Formula & Space group & Method & Computed band gap [eV] \\
\hline
ThAl$_4$C$_4$ & P4/n & DFT-HSE06 & 0.65 \\
SrMnSiO$_5$ & C2/c & DFT-HSE06 & 2.96 \\